[vdW-DF2] (100) IrLaSi3 surface (I4mm), film 4.3 angstroms in thickness: density of states within about 0.2 eV of the Fermi level = 0.635 states/eV per atom
[optB86b-vdW] Sc2Se2Te (R-3m), sheet, 3 layers: electron affinity = 4.79 eV